Relaxed structures from a DFT study of these cases:
- an O vacancy with added 2 H near the interface of SiO2 on relaxed Si0.25Ge0.75(001)
- an O vacancy near the interface of SiO2 on relaxed Si0.25Ge0.75(001)

They can include metastable forms and reference structures, such as a clean host or a free molecule. Learned potentials proposed many of the starting structures, and made any amorphous part.

A periodic cell (Ge70H6O71Si66), relaxed in r2SCAN:
213
Lattice="11.2212 0 0 0 11.2212 0 0.0683 0.5976 30.4881" pbc="T T T"
O 10.58 5.562 0.099
O 11.146 0.319 0.353
O 5.382 9.303 0.447
O 3.58 11.126 0.441
Ge 6.68 1.18 0.499
Ge 1.676 7.424 0.478
Si 4.801 4.821 0.712
Si 6.688 6.384 0.719
Si 0.978 1.486 0.822
Si 10.09 10.375 0.823
Si 9.642 4.494 0.891
Si 5.888 8.376 1.707
Si 2.77 0.376 1.822
Ge 5.676 2.939 1.928
Ge 2.912 5.817 1.867
Ge 8.349 0.191 2.026
Ge 0.105 8.646 1.955
Ge 11.055 3.039 2.111
Ge 8.316 5.753 2.32
Ge 4.18 1.606 3.327
Ge 1.462 4.411 3.329
Ge 4.305 7.268 3.278
Ge 7.05 9.824 3.316
Ge 1.587 10.025 3.312
Ge 9.867 7.274 3.416
Ge 9.713 1.598 3.517
Ge 7.018 4.195 3.586
Ge 0.041 0.137 4.742
Si 2.92 8.623 4.741
Ge 5.592 11.309 4.686
Si 2.833 3.009 4.752
Ge 5.574 5.749 4.786
Ge 0.035 5.788 4.774
Si 8.481 8.616 4.817
Si 8.44 2.942 4.987
Ge 1.44 1.598 6.128
Ge 1.477 7.226 6.121
Ge 7.067 7.172 6.137
Ge 6.999 1.49 6.188
Si 4.179 4.367 6.169
Si 9.864 4.384 6.199
Si 4.233 9.975 6.152
Si 9.858 9.983 6.166
Ge 2.848 0.16 7.54
Ge 5.637 8.595 7.534
Ge 0.032 2.986 7.564
Ge 5.589 2.962 7.551
Ge 2.824 5.775 7.559
Ge 8.463 5.77 7.573
Ge 0.03 8.599 7.555
Ge 8.465 11.346 7.577
Ge 4.203 1.58 9.01
Ge 9.842 1.579 8.986
Ge 7.05 4.341 8.977
Ge 1.442 4.361 8.999
Ge 4.226 7.2 8.97
Ge 9.837 7.199 9.002
Ge 1.454 9.978 8.995
Ge 7.054 9.952 8.993
Si 2.842 2.997 10.399
Si 8.469 2.977 10.37
Ge 11.225 5.743 10.399
Ge 5.608 5.755 10.374
Si 2.858 8.59 10.383
Si 8.434 8.588 10.389
Ge 0.025 11.381 10.409
Ge 5.636 11.373 10.397
Si 9.806 9.965 11.729
Ge 1.46 1.614 11.802
Ge 7.08 1.605 11.769
Si 9.824 4.331 11.765
Si 4.209 4.37 11.767
Ge 1.465 7.157 11.754
Ge 7.025 7.184 11.767
Si 4.234 9.963 11.756
Ge 5.649 3.046 13.149
Ge 8.426 5.723 13.128
Ge 11.187 8.546 13.067
Ge 11.238 3.018 13.218
Ge 2.836 5.721 13.218
Ge 5.578 8.572 13.192
Ge 2.905 11.388 13.155
Ge 8.48 11.377 13.159
Ge 1.392 9.947 14.412
Ge 9.834 7.1 14.524
Ge 4.328 1.62 14.588
Ge 9.829 1.603 14.619
Ge 7.068 9.954 14.553
Ge 1.435 4.359 14.736
Ge 7.008 4.444 14.654
Ge 4.158 7.178 14.668
Si 2.651 8.583 15.93
Si 8.499 8.558 15.866
Ge 0.073 11.353 15.925
Si 8.408 3.006 15.978
Ge 5.745 11.376 16.007
Si 2.869 2.888 16.059
Ge 11.211 5.835 16.136
Ge 5.626 5.891 16.146
Ge 3.752 10.368 17.028
Si 2.015 0.86 17.112
Si 10.289 9.525 17.068
Si 0.79 7.853 17.253
Si 7.214 1.55 17.365
Si 4.313 4.282 17.385
Si 7.181 7.336 17.38
Ge 9.916 4.171 17.453
H 11.012 3.095 17.674
H 8.045 6.363 18.094
O 8.433 0.906 18.291
O 6.575 8.401 18.498
H 3.961 10.003 18.495
Si 5.51 2.61 18.567
O 3.443 5.105 18.555
O 9.88 9.924 18.619
O 1.802 0.797 18.772
O 4.313 1.523 18.888
O 0.9 7.784 18.917
Si 9.009 11.061 19.365
O 1.011 5.292 19.565
Si 2.899 1.572 19.679
Si 9.433 4.834 19.735
O 2.303 3.055 19.769
Si 2.459 4.635 19.754
O 9.98 6.385 19.908
Si 0.347 6.711 19.991
Si 6.693 9.089 19.956
O 7.704 10.349 20.015
O 5.966 3.092 20.051
O 7.901 4.829 20.263
O 9.971 0.594 20.452
O 5.229 9.609 20.46
H 10.183 3.916 20.62
Si 6.589 4.245 20.977
O 7.199 7.986 21.042
O 5.532 5.454 21.088
O 3.159 1.024 21.161
O 2.965 5.069 21.218
O 3.887 7.5 21.288
O 0.727 7.158 21.494
Si 4.411 8.969 21.715
Si 4.17 5.98 21.751
Si 10.554 11.45 21.93
O 3.149 9.854 22.172
O 10.018 9.944 22.154
O 0.943 11.425 22.177
O 6.884 3.545 22.395
Si 2.556 11.356 22.358
Si 6.935 7.978 22.638
O 5.516 8.748 22.907
O 9.912 1.24 23.01
Si 0.511 6.917 23.075
O 6.908 6.464 23.185
O 11.038 5.49 23.386
O 4.199 5.855 23.361
O 8.112 8.702 23.435
Si 9.642 9.15 23.499
O 10.719 7.99 23.701
O 3.094 0.667 23.791
Si 6.582 3.061 23.905
O 1.916 7.042 23.85
O 5.194 2.25 24.038
O 7.719 1.995 24.329
Si 9.332 1.958 24.333
O 9.839 3.468 24.324
Si 3.191 6.337 24.534
Si 10.147 4.997 24.644
Si 7.188 5.919 24.687
O 6.592 4.411 24.822
O 9.704 10.097 24.768
Si 4.082 1.402 24.851
O 8.792 5.853 24.86
O 2.764 5.04 25.38
O 3.929 7.41 25.483
O 9.824 1.241 25.702
O 3.193 2.463 25.677
O 6.529 6.985 25.73
O 4.756 11.599 25.931
O 10.992 5.115 26.009
Si 10.246 10.931 25.996
O 0.639 10.806 26.115
Si 3.219 3.893 26.41
Si 5.202 7.609 26.462
O 5.251 9.181 26.87
O 4.665 4.221 27.05
Si 4.525 10.603 27.206
O 9.599 10.311 27.346
O 2.92 10.432 27.373
Si 1.442 11.034 27.508
O 2.21 3.847 27.645
Si 10.745 5.073 27.597
O 1.354 1.383 27.834
O 5.02 6.734 27.815
O 9.24 5.581 27.941
O 10.96 3.558 28.173
Si 5.246 5.174 28.213
O 6.808 4.766 28.327
O 0.591 6.101 28.267
Si 1.198 2.872 28.412
O 5.05 11.193 28.643
Si 10.308 9.758 28.69
O 0.65 10.227 28.67
O 10.344 8.159 28.864
Si 8.08 5.435 29.056
Si 0.184 7.085 29.496
O 4.525 4.957 29.645
H 7.435 2.327 29.743
O 7.547 6.837 29.727
O 9.5 10.397 29.928
O 1.584 2.85 29.972
O 8.674 4.479 30.244
Si 5.106 11.35 30.282
H 2.75 9.043 30.439

A periodic cell (Ge70H6O71Si66), relaxed in r2SCAN:
213
Lattice="11.2212 0 0 0 11.2212 0 0.0683 0.5976 30.4881" pbc="T T T"
O 10.588 5.574 0.096
O 11.152 0.334 0.348
O 5.388 9.318 0.443
O 3.587 11.141 0.436
Ge 6.687 1.194 0.495
Ge 1.683 7.438 0.474
Si 4.808 4.835 0.707
Si 6.694 6.398 0.715
Si 0.983 1.501 0.817
Si 10.095 10.389 0.818
Si 9.649 4.508 0.886
Si 5.894 8.39 1.702
Si 2.776 0.39 1.817
Ge 5.682 2.954 1.924
Ge 2.918 5.831 1.862
Ge 8.355 0.205 2.022
Ge 0.112 8.66 1.95
Ge 11.061 3.053 2.107
Ge 8.322 5.767 2.315
Ge 4.186 1.621 3.323
Ge 1.468 4.425 3.325
Ge 4.311 7.282 3.274
Ge 7.057 9.838 3.311
Ge 1.593 10.04 3.307
Ge 9.873 7.289 3.411
Ge 9.719 1.611 3.513
Ge 7.025 4.21 3.582
Ge 5.598 0.102 4.681
Ge 0.048 0.151 4.738
Si 2.839 3.023 4.747
Si 2.925 8.637 4.737
Ge 0.041 5.802 4.769
Ge 5.58 5.763 4.782
Si 8.487 8.63 4.812
Si 8.446 2.956 4.983
Ge 1.446 1.612 6.123
Ge 1.482 7.24 6.116
Ge 7.074 7.186 6.133
Si 4.239 9.989 6.147
Ge 7.004 1.504 6.184
Si 4.185 4.381 6.164
Si 9.87 4.398 6.194
Si 9.864 9.996 6.161
Ge 2.854 0.174 7.535
Ge 5.595 2.976 7.546
Ge 5.642 8.609 7.529
Ge 0.038 3 7.559
Ge 2.829 5.789 7.555
Ge 8.469 5.783 7.569
Ge 0.036 8.613 7.551
Ge 8.471 11.36 7.572
Ge 4.209 1.594 9.005
Ge 9.848 1.593 8.981
Ge 1.448 4.375 8.994
Ge 7.056 4.355 8.972
Ge 4.231 7.214 8.966
Ge 9.843 7.213 8.998
Ge 1.459 9.992 8.99
Ge 7.06 9.966 8.988
Si 2.848 3.01 10.394
Si 8.475 2.99 10.366
Ge 5.613 5.769 10.369
Ge 11.231 5.756 10.394
Si 2.864 8.604 10.379
Si 8.439 8.601 10.383
Ge 0.03 11.395 10.404
Ge 5.642 11.387 10.392
Ge 1.471 7.17 11.75
Si 9.812 9.978 11.724
Ge 1.466 1.628 11.797
Ge 7.085 1.619 11.765
Si 9.83 4.345 11.761
Si 4.214 4.384 11.762
Ge 7.031 7.198 11.762
Si 4.24 9.977 11.751
Ge 5.654 3.06 13.144
Ge 8.432 5.737 13.123
Ge 11.193 8.56 13.063
Ge 2.911 11.402 13.15
Ge 11.244 3.032 13.213
Ge 2.842 5.734 13.214
Ge 5.584 8.585 13.187
Ge 8.485 11.39 13.154
Ge 1.398 9.961 14.407
Ge 9.84 7.114 14.52
Ge 7.073 9.967 14.548
Ge 4.334 1.633 14.583
Ge 9.835 1.617 14.614
Ge 7.014 4.457 14.649
Ge 1.441 4.373 14.732
Ge 4.164 7.192 14.664
Si 2.658 8.597 15.924
Si 8.506 8.572 15.862
Ge 0.08 11.367 15.92
Si 8.414 3.02 15.973
Ge 5.75 11.389 16.002
Si 2.875 2.902 16.054
Ge 11.216 5.849 16.132
Ge 5.632 5.904 16.141
Ge 3.758 10.381 17.023
Si 2.022 0.874 17.108
Si 10.295 9.539 17.064
Si 0.797 7.867 17.248
Si 7.22 1.563 17.358
Ge 9.921 4.186 17.45
Si 4.32 4.295 17.381
Si 7.187 7.35 17.376
H 11.016 3.109 17.668
H 8.049 6.378 18.091
O 8.439 0.919 18.285
O 6.58 8.416 18.492
H 3.967 10.017 18.49
Si 5.518 2.624 18.561
O 3.451 5.119 18.551
O 9.887 9.938 18.614
O 1.81 0.811 18.767
O 4.321 1.539 18.886
O 0.909 7.8 18.912
Si 9.015 11.075 19.361
O 1.017 5.307 19.556
Si 2.906 1.587 19.675
Si 2.466 4.65 19.749
Si 9.441 4.851 19.733
O 2.309 3.07 19.766
O 9.988 6.402 19.901
O 5.983 3.105 20.042
Si 0.355 6.726 19.984
Si 6.699 9.103 19.951
O 7.71 10.362 20.01
O 7.911 4.849 20.266
O 9.976 0.609 20.448
O 5.234 9.624 20.455
H 10.192 3.934 20.618
Si 6.597 4.26 20.973
O 7.204 7.999 21.036
O 5.535 5.464 21.08
O 3.165 1.038 21.157
O 2.968 5.086 21.213
O 3.895 7.514 21.284
O 0.735 7.17 21.488
Si 4.176 5.993 21.746
Si 4.418 8.984 21.71
Si 10.56 11.465 21.926
O 10.024 9.959 22.15
O 3.154 9.867 22.167
O 0.949 11.44 22.172
O 6.887 3.558 22.391
Si 2.562 11.369 22.353
Si 6.94 7.992 22.633
O 5.523 8.764 22.903
O 9.918 1.254 23.006
Si 0.518 6.929 23.069
O 6.911 6.478 23.18
O 11.042 5.504 23.378
O 4.206 5.866 23.355
O 8.12 8.713 23.429
Si 9.65 9.163 23.493
O 10.728 8.004 23.695
O 3.1 0.68 23.787
O 1.922 7.051 23.846
Si 6.587 3.075 23.901
O 5.2 2.263 24.035
O 7.726 2.011 24.326
Si 9.338 1.972 24.33
O 9.849 3.481 24.324
Si 3.198 6.348 24.529
Si 10.153 5.011 24.639
Si 7.193 5.933 24.682
Si 4.088 1.414 24.848
O 6.596 4.426 24.817
O 9.711 10.108 24.764
O 8.796 5.865 24.852
O 2.774 5.051 25.375
O 3.935 7.422 25.477
O 9.828 1.252 25.698
O 3.199 2.473 25.676
O 6.535 7 25.725
O 4.764 11.61 25.926
O 10.998 5.136 26.003
Si 10.252 10.943 25.992
O 0.644 10.819 26.11
Si 3.227 3.903 26.407
Si 5.208 7.621 26.457
O 5.255 9.193 26.868
O 4.672 4.229 27.048
Si 4.53 10.616 27.202
O 9.604 10.322 27.341
O 2.926 10.448 27.369
Si 1.447 11.048 27.504
O 2.216 3.86 27.641
Si 10.752 5.09 27.591
O 1.357 1.397 27.83
O 5.025 6.745 27.809
O 9.247 5.597 27.936
O 10.965 3.574 28.165
Si 5.253 5.186 28.209
O 6.816 4.779 28.323
O 0.598 6.116 28.263
Si 1.202 2.887 28.406
O 5.056 11.207 28.639
Si 10.314 9.771 28.686
O 0.655 10.24 28.665
O 10.35 8.172 28.862
Si 8.087 5.45 29.051
Si 0.191 7.099 29.493
O 4.532 4.97 29.641
H 7.442 2.342 29.739
O 7.553 6.851 29.722
O 9.505 10.411 29.924
O 1.587 2.866 29.967
O 8.681 4.493 30.239
Si 5.112 11.364 30.278
H 2.757 9.058 30.434

A periodic cell (Ge70H6O71Si66), relaxed in r2SCAN:
213
Lattice="11.2212 0 0 0 11.2212 0 0.0683 0.5976 30.4881" pbc="T T T"
O 10.575 5.564 0.098
O 11.146 0.324 0.35
O 3.577 11.128 0.441
Ge 6.678 1.181 0.503
Ge 1.674 7.425 0.481
O 5.377 9.304 0.45
Si 4.799 4.821 0.715
Si 6.686 6.384 0.722
Si 0.976 1.49 0.827
Si 10.088 10.38 0.819
Si 9.64 4.495 0.892
Si 5.885 8.375 1.709
Si 2.767 0.375 1.824
Ge 5.672 2.939 1.93
Ge 2.909 5.816 1.868
Ge 8.347 0.19 2.027
Ge 0.1 8.648 1.953
Ge 11.051 3.039 2.115
Ge 8.313 5.751 2.321
Ge 4.177 1.604 3.329
Ge 1.459 4.41 3.332
Ge 4.301 7.266 3.279
Ge 7.048 9.822 3.316
Ge 1.582 10.024 3.312
Ge 9.864 7.274 3.415
Ge 9.709 1.596 3.519
Ge 7.015 4.194 3.587
Ge 0.037 0.134 4.743
Si 2.915 8.62 4.741
Ge 5.589 11.306 4.687
Si 2.829 3.006 4.753
Ge 5.569 5.745 4.787
Ge 0.031 5.787 4.774
Si 8.477 8.613 4.818
Si 8.435 2.939 4.989
Ge 1.436 1.594 6.129
Ge 1.473 7.223 6.121
Ge 7.063 7.168 6.137
Ge 6.995 1.486 6.189
Si 4.176 4.362 6.169
Si 9.859 4.381 6.198
Si 4.229 9.971 6.151
Si 9.854 9.978 6.166
Ge 2.843 0.154 7.54
Ge 5.631 8.589 7.533
Ge 0.027 2.982 7.563
Ge 5.585 2.957 7.551
Ge 2.819 5.77 7.558
Ge 8.458 5.764 7.573
Ge 0.025 8.593 7.555
Ge 8.461 11.341 7.577
Ge 4.2 1.573 9.009
Ge 9.838 1.574 8.986
Ge 7.046 4.333 8.978
Ge 1.437 4.355 8.997
Ge 4.221 7.193 8.971
Ge 9.831 7.192 9.002
Ge 7.049 9.944 8.992
Ge 1.449 9.971 8.994
Si 2.837 2.989 10.395
Si 8.463 2.967 10.372
Ge 5.605 5.749 10.373
Ge 11.22 5.735 10.397
Si 2.851 8.581 10.384
Si 8.427 8.579 10.387
Ge 5.631 11.364 10.395
Ge 11.24 11.374 10.408
Si 9.799 9.958 11.727
Ge 1.455 1.607 11.797
Ge 7.078 1.588 11.77
Si 9.822 4.323 11.764
Si 4.202 4.363 11.761
Ge 1.456 7.147 11.757
Ge 7.021 7.176 11.769
Si 4.23 9.951 11.753
Ge 5.643 3.034 13.136
Ge 8.427 5.716 13.126
Ge 11.174 8.538 13.068
Ge 2.898 11.376 13.148
Ge 11.234 3.006 13.216
Ge 2.831 5.71 13.217
Ge 5.571 8.563 13.192
Ge 8.474 11.358 13.169
Ge 1.383 9.94 14.408
Ge 9.822 7.1 14.533
Ge 4.319 1.612 14.576
Ge 9.832 1.587 14.621
Ge 7.003 4.428 14.636
Ge 7.072 9.918 14.566
Ge 1.431 4.345 14.733
Ge 4.162 7.158 14.668
Si 8.43 8.476 15.919
Si 2.639 8.561 15.913
Ge 0.057 11.322 15.937
Si 8.409 3.004 15.961
Ge 5.753 11.376 15.987
Si 2.87 2.879 16.057
Ge 11.208 5.827 16.128
Ge 5.673 5.901 16.148
Ge 3.735 10.367 16.989
Si 1.997 0.862 17.12
Si 10.245 9.487 17.065
Si 0.778 7.845 17.249
Si 7.216 1.557 17.353
Ge 9.895 4.184 17.444
Si 4.33 4.281 17.36
Si 7.473 6.955 17.485
H 10.992 3.099 17.66
H 5.754 8.9 18.043
O 8.438 0.911 18.28
O 3.459 5.104 18.537
O 6.484 8.498 18.548
H 3.986 9.965 18.455
Si 5.516 2.614 18.558
O 9.859 9.915 18.623
O 1.815 0.803 18.782
O 4.338 1.508 18.902
O 0.919 7.78 18.912
Si 9.034 11.088 19.358
O 1.021 5.283 19.542
Si 2.922 1.569 19.687
Si 2.476 4.641 19.737
Si 9.421 4.861 19.715
O 2.346 3.059 19.791
O 9.995 6.398 19.91
O 5.977 3.116 20.034
Si 0.364 6.702 19.98
Si 6.685 9.196 20.066
O 7.721 10.412 20.058
O 7.916 4.851 20.309
O 10.002 0.617 20.438
O 5.223 9.708 20.55
H 10.186 3.93 20.577
Si 6.588 4.261 20.977
O 5.536 5.477 21.084
O 7.185 8.028 21.058
O 3.166 1.001 21.166
O 2.967 5.11 21.197
O 3.917 7.535 21.283
O 0.756 7.141 21.485
Si 4.176 6.004 21.742
Si 4.399 8.995 21.774
Si 10.553 11.471 21.928
O 10.01 9.965 22.14
O 3.125 9.853 22.233
O 0.937 11.446 22.196
O 6.85 3.552 22.398
Si 2.547 11.369 22.38
Si 6.934 7.989 22.668
O 9.895 1.255 23
O 5.516 8.755 22.95
Si 0.52 6.912 23.064
O 6.918 6.472 23.19
O 11.044 5.491 23.388
O 4.199 5.876 23.351
O 8.118 8.722 23.441
Si 9.654 9.162 23.486
O 10.72 7.993 23.666
O 3.086 0.691 23.806
Si 6.571 3.073 23.91
O 1.915 7.048 23.856
O 5.182 2.27 24.059
O 7.708 2.003 24.326
Si 9.32 1.967 24.33
O 9.828 3.477 24.326
Si 3.192 6.341 24.534
Si 10.15 5.003 24.647
Si 7.196 5.927 24.697
O 6.598 4.422 24.829
O 9.737 10.101 24.758
Si 4.076 1.414 24.871
O 8.799 5.867 24.864
O 2.771 5.038 25.372
O 3.931 7.411 25.486
O 9.814 1.245 25.695
O 3.183 2.463 25.704
O 6.533 6.998 25.73
O 4.758 11.604 25.937
O 10.995 5.115 26.011
Si 10.255 10.941 25.993
O 0.647 10.833 26.118
Si 3.216 3.901 26.42
Si 5.204 7.614 26.466
O 5.249 9.186 26.872
O 4.665 4.227 27.052
Si 4.526 10.608 27.213
O 9.604 10.311 27.336
O 2.922 10.441 27.378
Si 1.446 11.048 27.516
Si 10.745 5.078 27.6
O 2.208 3.867 27.655
O 1.364 1.395 27.849
O 5.024 6.738 27.817
O 9.239 5.585 27.94
O 10.96 3.564 28.179
Si 5.248 5.177 28.217
O 6.809 4.767 28.326
O 0.588 6.109 28.267
Si 1.201 2.886 28.423
O 5.053 11.197 28.648
Si 10.308 9.763 28.687
O 0.649 10.234 28.668
O 10.343 8.165 28.865
Si 8.081 5.436 29.058
Si 0.182 7.09 29.499
O 4.525 4.959 29.646
H 7.43 2.326 29.744
O 7.545 6.837 29.728
O 9.498 10.407 29.921
O 1.584 2.865 29.983
O 8.674 4.478 30.243
Si 5.105 11.352 30.288
H 2.748 9.044 30.439

A periodic cell (Ge70H6O71Si66, charge +2), relaxed in r2SCAN:
213
Lattice="11.2212 0 0 0 11.2212 0 0.0683 0.5976 30.4881" pbc="T T T"
O 10.583 5.563 0.086
O 11.165 0.305 0.363
O 3.593 11.119 0.444
Ge 6.697 1.167 0.493
Ge 1.689 7.419 0.485
O 5.394 9.296 0.453
Si 4.815 4.826 0.712
Si 6.701 6.385 0.73
Si 0.995 1.479 0.814
Si 10.106 10.367 0.838
Si 9.649 4.493 0.878
Si 5.9 8.372 1.714
Si 2.785 0.37 1.823
Ge 5.689 2.93 1.915
Ge 2.925 5.811 1.873
Ge 8.361 0.183 2.032
Ge 0.121 8.635 1.966
Ge 11.068 3.034 2.097
Ge 8.332 5.744 2.322
Ge 4.2 1.597 3.326
Ge 1.476 4.396 3.327
Ge 4.32 7.258 3.286
Ge 7.069 9.813 3.323
Ge 1.605 10.015 3.316
Ge 9.885 7.26 3.421
Ge 9.733 1.591 3.512
Ge 7.033 4.181 3.579
Ge 0.058 0.125 4.74
Si 2.937 8.612 4.746
Ge 5.608 11.295 4.686
Si 2.85 2.994 4.751
Ge 5.591 5.731 4.785
Ge 0.051 5.77 4.775
Si 8.499 8.599 4.824
Si 8.457 2.931 4.984
Ge 1.46 1.579 6.13
Ge 7.087 7.149 6.142
Ge 1.497 7.207 6.119
Ge 7.02 1.472 6.183
Si 4.199 4.347 6.17
Si 9.882 4.366 6.2
Si 4.254 9.959 6.157
Si 9.88 9.966 6.167
Ge 5.611 2.938 7.547
Ge 5.656 8.573 7.535
Ge 2.868 11.36 7.544
Ge 0.05 2.965 7.563
Ge 8.485 5.745 7.582
Ge 2.842 5.755 7.557
Ge 0.053 8.576 7.554
Ge 8.484 11.327 7.574
Ge 4.229 1.556 9.01
Ge 9.864 1.554 8.986
Ge 1.462 4.338 8.996
Ge 7.073 4.304 8.982
Ge 4.246 7.173 8.971
Ge 9.865 7.177 9.006
Ge 1.479 9.948 8.998
Ge 7.08 9.927 8.991
Si 8.491 2.938 10.383
Si 2.863 2.973 10.392
Ge 0.028 5.714 10.407
Ge 5.631 5.725 10.367
Si 2.884 8.559 10.393
Si 8.462 8.566 10.388
Ge 5.66 11.341 10.398
Ge 0.045 11.351 10.405
Si 9.833 9.939 11.736
Ge 1.484 1.582 11.787
Ge 7.111 1.551 11.789
Si 4.23 4.341 11.759
Si 9.845 4.301 11.771
Ge 1.492 7.123 11.773
Ge 7.054 7.154 11.752
Si 4.265 9.93 11.761
Ge 5.656 3.002 13.133
Ge 8.442 5.7 13.129
Ge 11.213 8.527 13.077
Ge 2.926 11.356 13.142
Ge 0.04 2.976 13.206
Ge 2.878 5.683 13.234
Ge 5.622 8.534 13.188
Ge 8.512 11.32 13.199
Ge 1.424 9.927 14.416
Ge 9.868 7.059 14.528
Ge 4.352 1.571 14.575
Ge 9.874 1.567 14.633
Ge 7.019 4.396 14.629
Ge 7.104 9.867 14.597
Ge 1.478 4.288 14.719
Ge 4.212 7.157 14.675
Si 8.411 2.971 15.948
Si 2.703 8.563 15.92
Si 8.545 8.469 15.956
Ge 0.113 11.316 15.955
Ge 5.788 11.343 15.994
Si 2.898 2.825 16.058
Ge 0.073 5.812 16.096
Ge 5.624 5.8 16.186
Ge 3.787 10.354 17.026
Si 10.339 9.489 17.111
Si 2.042 0.835 17.167
Si 0.863 7.822 17.235
Si 7.213 1.538 17.352
Si 4.228 4.255 17.435
Ge 9.809 4.304 17.392
Si 7.274 7.127 17.466
H 10.648 3.338 18.241
H 5.611 8.817 18.16
O 8.453 0.908 18.281
O 3.198 5.057 18.5
H 4.052 9.924 18.488
Si 5.524 2.63 18.579
O 6.423 8.443 18.576
O 9.904 9.9 18.666
O 1.838 0.798 18.822
Si 8.575 5.689 18.931
O 1.016 7.709 18.914
O 4.332 1.59 19.032
Si 9.067 11.102 19.361
O 0.756 5.223 19.66
Si 2.89 1.589 19.77
Si 2.28 4.628 19.767
O 9.821 6.754 19.751
O 2.226 3.049 19.908
O 6.241 3.116 19.954
Si 0.341 6.738 19.986
O 7.742 10.392 20.016
Si 6.699 9.207 20.1
O 7.915 5.076 20.285
H 9.37 7.389 20.34
O 10.013 0.607 20.463
O 5.248 9.707 20.568
Si 6.625 4.307 20.951
O 5.421 5.381 20.983
O 7.267 8.018 21.044
O 3.147 0.998 21.23
O 2.816 5.237 21.154
O 3.957 7.541 21.258
O 0.5 7.223 21.491
Si 4.12 5.992 21.705
Si 4.415 8.989 21.796
Si 10.553 11.452 21.963
O 9.963 9.955 22.173
O 0.935 11.372 22.22
O 3.146 9.835 22.257
O 6.91 3.613 22.364
Si 2.542 11.343 22.435
Si 6.959 7.941 22.677
O 5.565 8.742 22.933
O 9.93 1.261 23.02
O 6.897 6.408 23.128
Si 0.472 6.96 23.109
O 4.188 5.833 23.304
O 10.972 5.555 23.392
O 8.166 8.604 23.454
Si 9.65 9.187 23.559
O 1.942 7.028 23.733
O 10.794 8.095 23.791
O 3.082 0.661 23.85
Si 6.574 3.067 23.863
O 5.188 2.247 23.961
O 7.712 2.002 24.27
Si 9.324 1.982 24.337
O 9.819 3.496 24.302
Si 3.187 6.328 24.494
Si 10.115 5.016 24.664
Si 7.157 5.902 24.674
O 6.562 4.4 24.8
O 9.606 10.172 24.787
Si 4.106 1.429 24.86
O 8.755 5.866 24.864
O 2.74 5.053 25.348
O 3.912 7.422 25.422
O 9.797 1.29 25.719
O 3.225 2.505 25.66
O 6.487 7.007 25.653
O 4.807 11.65 25.935
O 10.978 5.135 26.007
Si 10.209 10.976 26.023
O 0.601 10.821 26.085
Si 3.216 3.926 26.405
Si 5.176 7.634 26.422
O 5.232 9.206 26.805
O 4.658 4.279 27.029
Si 4.527 10.629 27.188
O 2.917 10.476 27.297
O 9.583 10.339 27.366
Si 1.433 11.056 27.468
O 2.205 3.865 27.632
Si 10.747 5.091 27.605
O 1.338 1.407 27.78
O 5.017 6.773 27.779
O 9.243 5.604 27.938
O 10.959 3.575 28.171
Si 5.248 5.217 28.202
O 6.809 4.805 28.301
O 0.604 6.115 28.259
Si 1.196 2.881 28.398
O 0.661 10.247 28.64
O 5.04 11.173 28.641
Si 10.322 9.77 28.695
O 10.366 8.171 28.852
Si 8.082 5.454 29.053
Si 0.197 7.093 29.494
O 4.533 5.002 29.634
H 7.461 2.316 29.743
O 7.549 6.851 29.732
O 9.519 10.391 29.943
O 1.594 2.829 29.953
O 8.672 4.487 30.234
Si 5.115 11.339 30.282
H 2.762 9.043 30.451
